r²SCAN predicts that SrMg2H6 (P4/mmm) (remark: without LO-TO splitting) has an ω<sub>max</sub>(Γ) of 1784 cm⁻¹.
GGA-PBEsol predicts that GaAlS2Se (Cm) (-0.5% biaxial strain in the (100) plane) has a lowest Γ-point phonon frequency excluding acoustic modes (imaginary reported as negative) of 82.88 cm⁻¹, an average ε<sub>∞</sub> of 6.163 and a long-wavelength index of refraction (isotropic average) of 2.483.
r2SCAN+SOC gives Pt<sub>5</sub>AuIn<sub>2</sub> (#139) a calculated band gap of 0.0 eV.
r²SCAN predicts that Zr<sub>8</sub>LiPdAg<sub>2</sub> (#139) has a lowest Γ-point phonon frequency excluding acoustic modes (imaginary reported as negative) of 35.52 cm⁻¹.
HISS predicts that BaBO<sub>3</sub> (#1) (at a pressure of 4.5 GPa) has a calculated minimum direct band gap of 6.487 eV.
HSE gives Ba<sub>3</sub>Au<sub>2</sub>Cd<sub>2</sub>As<sub>4</sub> (#164) a volume per atom of 28 Å³ per atom.
r²SCAN gives Rh<sub>5</sub>Cd (#123) (+2.4% uniaxial deformation along [110], cell otherwise fixed) a density of states N(E) averaged over approximately E<sub>F</sub> ± 0.2 eV of 1.319 states/eV per atom, an E(ε) − E(0) of 8.889 meV/atom and a tension-positive uniaxial stress of 7.774 GPa.
HSE predicts that sodium bismuth fluoride (#123) has a volume per atom of 14 Å³ per atom.
PET-MAD-S 1.6 (machine-learned potential) predicts that K4Ca2Cd2Bi3Sb (Fmm2) has an enthalpy of formation of -0.7 eV atom⁻¹.
r²SCAN gives Tl<sub>2</sub>PbGeBr<sub>6</sub> (#146) a volume per atom of 37 Å³ per atom.
r²SCAN predicts that TiVCu<sub>2</sub>Ge<sub>4</sub> (#99) has a calculated band gap of 0.0 eV.
LDA gives KGaSnS<sub>4</sub> (#82) (+0.75% isotropic strain within the (001) plane) a volume per atom of 26 Å³ per atom.